Computed values

Formula & Symmetry & Theory & Remark & Electron effective mass [mₑ] \\
\hline
HfTeH$_{2}$ & R3m & GLLB-SC & - & 0.31 \\
RbLiCdO2 & P3m1 & MS-PBEl & doubtful: the cell isn't fully relaxed & 0.30 \\
BaMgO$_{2}$ & P4/nmm & vdW-DF3-opt2 & - & 0.51 \\
CdMg$_{4}$S$_{2}$Se$_{3}$ & R3m & PBEsol & - & 0.20 \\
Na2PbGeSe4 & Cm & PBEsol & - & 0.31 \\
BeZnCd$_{2}$Se$_{4}$ & P$\bar{4}$2m & r2SCAN+D4 & - & 0.15 \\
Ca$_{2}$InO$_{3}$Cl & P4/nmm & vdW-DF-C09 & - & 0.39 \\
RbLiMgSe$_{2}$ & I$\bar{4}$m2 & LDA & - & 0.22 \\